First-principles data

BEEF-vdW gives a (100) film of InSrP (approximately 7 Å thick, indexed in the ordered unit cell, with Ca on the outermost Sr sites) a work function of 4.2 eV. DFT (PBEsol) predicts that the ZnTi3N(10-10) surface (space group P63/mmc, no. 194) (t_film = 14.7 Å) has a work function of 4.3 eV. DFT (PBEsol) gives the CuAgBa2(11-20) surface (space group R3m, no. 160) (t_film = 9.2 Å) a work function of 2.6 eV. DFT (PBEsol) predicts that the Rh4VMg3(1 1 0) surface (space group P4/mmm, no. 123) (t_film = 6.5 Å) has a work function of 4.5 eV. r2SCAN+SOC gives the PdTi5(1 0 0) surface (space group Cmmm, no. 65) (t_film = 6.6 Å) a work function of 4.3 eV. DFT (r2SCAN) predicts that the Zr2NaAsTe2(11-20) surface (space group R-3m, no. 166) (t_film = 7.9 Å) has a work function of 4.1 eV. DFT (PBEsol) gives the Nb3Si2(1 0 0) surface (space group P4/mbm, no. 127) (t_film = 6.7 Å) a work function of 4.4 eV. HISS predicts that the (110) surface of MgPt8 (space group I4/mmm) (5.9 Å film) has a work function of 5.5 eV. DFT (r2SCAN) predicts that the MoWGeSi3(0 1 0) surface (space group Cmcm, no. 63) (t_film = 7.9 Å) has a work function of 4.5 eV. hybrid DFT (HSE06) gives the AuY6Se5(0 1 0) surface (space group C2/m, no. 12) (t_film = 6.1 Å) a work function of 2.8 eV. hybrid DFT (HSE06) gives a (110) film of WMoPt4 (about 8 Å thick, with Fe for the outermost Mo) a work function of 5.0 eV. r2SCAN+rVV10 predicts that the CoTa4P(1 0 1) surface (space group P4/mcc, no. 124) (t_film = 3.8 Å) has a work function of 4.2 eV. HISS gives the PtEuGe(0 0 1) surface (space group P213, no. 198) (t_film = 12.9 Å) a work function of 3.7 eV. MGGAC predicts that the Zn2IrSr(10-10) surface (space group P63/mmc, no. 194) (t_film = 7.4 Å) has a work function of 3.5 eV. DFT (PBEsol) gives the (100) surface of ScAgGa (space group Immm) (6.7 Å film) a work function of 4.3 eV. MVS gives the (100) surface of SrTaIr (space group P4/nmm) (4.5 Å film) a work function of 2.3 eV. DFT (LDA) predicts that a (0001) film of Bi2Ti6N (approximately 14 Å thick, indexed in the ordered unit cell, with Sb on the outermost Bi sites) (remark: doubtful) has a work function of 4.1 eV. DFT (PBEsol) gives the SnCuAg(1 1 0) surface (space group F-43m, no. 216) (t_film = 6.4 Å) (remark: doubtful) a work function of 4.5 eV. MVS gives a (100) film of La3B2N4 (~7 Å thick, outermost La replaced by Y) a work function of 3.2 eV. DFT (PBEsol) predicts that a neutral vacancy on the Hf sublattice in a sheet of TaHf2Se6 (calculated in a cell of 27 atoms) (remark: doubtful) has a work function of 5.5 eV. r2SCAN+SOC predicts that the ordered Hf0.5Zr0.5B2(11-20) surface (space group P6/mmm, no. 191) (t_film = 9.4 Å) has a work function of 4.1 eV. r2SCAN+SOC predicts that the Pt6Y2Si(0001) surface (space group R-3m, no. 166) (t_film = 5.8 Å) has a work function of 4.8 eV. DFT (PBEsol) predicts that Bi incorporated on the Te sublattice in a sheet of ScTeI (1 of 12 replaced) (remark: doubtful) has a work function of 5.1 eV. DFT (PBEsol) predicts that a (001) film of AuAgIn (about 9 Å thick, with Cu for the outermost Au) (remark: doubtful) has a work function of 4.4 eV. DFT (PBEsol) gives a (101) film of W2Cr (about 12 Å thick ({310} on the underlying cubic axes)) a work function of 3.9 eV. r2SCAN+D3(BJ) gives a sheet of ZrTe (space group P4/nmm, no. 129) (N = 2 layers) a work function of 3.6 eV. DFT (LDA) predicts that the AgPd2Sr2(1 0 0) surface (space group P4/mbm, no. 127) (t_film = 11.1 Å) has a work function of 2.7 eV. hybrid DFT (HSE06) predicts that a (11-20) film of BiHgAs (~8 Å thick, outermost Hg replaced by In) (remark: doubtful: this k-mesh is coarse for a metal) has a work function of 3.8 eV. BEEF-vdW predicts that the CoRuTa2Si2(11-20) surface (space group R-3m, no. 166) (t_film = 3.9 Å) has a work function of 4.2 eV. hybrid DFT (HSE06) gives the (100) surface of V8Cr (space group I4/mmm) (13.3 Å film) a work function of 3.7 eV. DFT (r2SCAN) predicts that the SnPd4(1 0 0) surface (space group Fdd2, no. 43) (t_film = 9.6 Å) (remark: doubtful: the cells may differ in a second way, such as a distortion that only some of them made, so their differences needn't come from the stated change) has a work function of 4.9 eV. SOGGA gives the Ti2HfC2(11-20) surface (space group R-3m, no. 166) (t_film = 4.7 Å) a work function of 3.3 eV.